First-principles data

compound  space group  case  method  result
Sn5SeS4  C2/m  holes  HSE06+SOC  highest power factor over relaxation time (with a coefficient of at least 100 microvolt per K, 900 K) 60 ×10¹⁰ W/(m K² s)
YOF  No. 62  Ni_Y, defect formation energy minimized over growth conditions  r²SCAN with HSE06 band edges  formation energy with Fermi level in mid gap 0.77 eV
C4N4S4Cl2PF6  No. 15  -  HSE06  calculated band gap 0.96 eV
OsCd2NaO6  No. 14  Mössbauer signal from 189Os nuclei  r2SCAN  quadrupole coupling (Os) -9.68 mm/s; field gradient Vzz (Os) -13.6 ×10²¹ V/m²; field gradient's asymmetry (Os) 0.91